Crystal & Symmetry & System & Functional & Surface formation energy [J/m^2] \\
\hline
(110)-oriented tetragonal FeCo$_4$ surface & #139 & 5.2 Å thick layer & EAM (force field) & 2.0 \\